Calculated properties

Fe3O4 (C2/m) / r²SCAN+U / net magnetization after relaxing the spin orientations: 0.40 T / net magnetic moment per magnetic atom with unconstrained spin directions: 0.87 Bohr magnetons
PdAs₂S₄ (C2/c, no. 15) / r²SCAN+rVV10 / magnetic moment: 0.00 Bohr magnetons per atom
Y2HfH7 (P-3m1) / r2SCAN / ΔE_f: -0.65 eV/atom
Ti₂MoFe₆ (P3̄m1, no. 164) / r2SCAN / G: 63 GPa / elastic modulus: 166 GPa
Ba2Sb (I4/mmm), (103) surface / r²SCAN+rVV10 / surface energy per unit area: 0.48 J m⁻²
MgMo₂O₇ (P1̄, no. 2) / HSE06 / calculated bandgap energy: 3.67 eV
Pd5Te (C2/m) / PBEsol / volume per atom: 15.7 Å^3/atom
Sr₃ZnTcO₆ (R3̄c, no. 167) / HSE06 / calculated smallest valence-to-conduction band separation at the same k-point: 3.34 eV
Hg2CdO2 (R-3m) / r2SCAN / density ρ: 9.64 g cm⁻³ / formation energy with respect to competing phases: 39 meV atom⁻¹ / cohesive energy (E_coh): 2.18 eV/atom
Li₂₁Mg₆Mn₅N₂₀ (P1, no. 1) / r²SCANh / volume per atom: 10.0 Å^3/atom
CdGa₂Sb₂Te (Imm2, no. 44) / r2SCAN / ΔE_f: -0.30 eV/atom
Ba2PtSiO6 (P41) / r2SCAN / volume per atom: 18.4 Å^3/atom
NdCrO3 (Pnma) / r²SCAN+U / density ρ: 7.02 g cm⁻³ / formation energy with respect to competing phases: -118 meV atom⁻¹ [experiment: density 7.088 g/cm³ (perovskite, from unit-cell volume)]
Ti₄Si (R3̄m, no. 166) / r2SCAN / density ρ: 4.50 g cm⁻³ / formation energy with respect to competing phases: 158 meV atom⁻¹ / cohesive energy (E_coh): 4.95 eV/atom / D(E_F): 0.24 per eV per atom
La2PdAg2Bi4 (P4mm) / r²SCAN+rVV10 / magnetic moment: 0.00 Bohr magnetons per atom
Mn₂O₃ (C2/c, no. 15) / r²SCAN+U / G: 73 GPa / elastic modulus: 193 GPa